## zincblende Si0.5Ge0.5 (F-43m), Au incorporated on the Si sublattice, an ordered alloy, charge -1, atom: Ge with 3 Si at 2.35 to 2.39 Å and 1 Au at 2.44 Å, 2.4 Å from the defect
HSE06 ΔSCF on r²SCAN geometries results
remark: such values missed their lab check; the ground state's spin is unsure; one k-point can split like atoms by about 0.3 eV
core-level Ge 2p binding-energy shift (relative to the perfect crystal): -0.86 eV

## the gas-phase ligand exchange TiI4 + In(CH3)3 → Ti(CH3)I3 + In(CH3)2I
transition-state theory with Eckart tunneling on r²SCAN-D4//ωB97X-D3(BJ) results
remark: not checked against measurements; part of the path wasn't followed, so the barrier may be higher
log10 of the rate constant in cm³ molecule⁻¹ s⁻¹ (100 °C, high-pressure limit): -17.8
log10 of the rate constant in cm³ molecule⁻¹ s⁻¹ (200 °C, high-pressure limit): -17.2
log10 of the rate constant in cm³ molecule⁻¹ s⁻¹ (300 °C, high-pressure limit): -16.9
log10 of the rate constant in cm³ molecule⁻¹ s⁻¹ (400 °C, high-pressure limit): -16.6

## an extra Ag atom in amorphous ZrSiO4, charge -1, Fermi level at mid-gap, mean over cells' lowest sites
DD-PBE0 on r²SCAN geometries results
remark: not checked against measurements; a learned potential made the glass
solution energy (against a free Ag atom): 1.52 eV

## gaseous NiOF, name: fluorooxonickel
binary-encounter-Bethe (BEB) theory on Hartree-Fock orbitals with an ωB97M-V threshold results
remark: not checked against measurements; its ionization threshold is unsure
electron-impact ionization rate coefficient (Maxwellian electrons, kT = 2 eV): 2.8e-17 m³/s
electron-impact ionization rate coefficient (Maxwellian electrons, kT = 3 eV): 3.4e-16 m³/s

## amorphous In-Ga-Zn-O (In:Ga:Zn = 3:1:1), Zn atom (bonded to 5 O; 2.70 Å from the defect) at an O vacancy holding one H (charge +1; as H on metal; the missing O was bonded to 2 In, 1 Ga and 1 Zn; nearest metals Ga at 1.7 Å, In at 2.2 Å, In at 2.3 Å, Zn at 2.7 Å and Ga at 3.2 Å)
DFT-r2SCAN results
remark: not checked against measurements; a learned potential made the glass; includes a lasting rearrangement of the glass; without the cell's charged background, about 0.2 eV higher per unit of positive charge; with the core hole its sign may differ
initial-state Zn 1s binding-energy shift (relative to its element's mean in the defect-free film): 0.46 eV
initial-state Zn 1s binding-energy shift (relative to the same atom without the defect): 0.17 eV

## LaCl3(10-10), top La atom (originally bonded to 8 Cl) carrying 1 DME (DME = 1,2-dimethoxyethane), 1.96 nm² cell
r²SCAN+rVV10 results
Bader charge of the La atom: 2.19 e
total Bader charge of the ligands: 0.08 e
outward displacement of the La atom: 0.26 Å
length of the La atom's shortest bond to the surface: 2.90 Å
number of the La atom's remaining bonds to the surface: 7

## gas-phase dissociation InMe(Me-amd) → InMe + Me-amd, Me-amd: N,N'-dimethylacetamidinato
CCSD(T)//ωB97X-D3(BJ) results
remark: not checked against measurements
bond dissociation energy at 0 K: 1.98 eV

## amorphous In-Ga-Zn-O (In:Ga:Zn = 1:2:1), O atom (bonded to 1 In, 1 Ga and 2 Zn; 2.63 Å from the defect) at an O vacancy (charge 0; the missing O was bonded to 2 In and 1 Ga; nearest metals Zn at 1.5 Å, Ga at 1.8 Å, In at 2.2 Å, In at 2.4 Å and In at 3.7 Å)
HSE06 on r²SCAN geometries results
remark: such values missed their lab check; a learned potential made the glass
quadrupole coupling C_Q of ¹⁷O: -4.95 MHz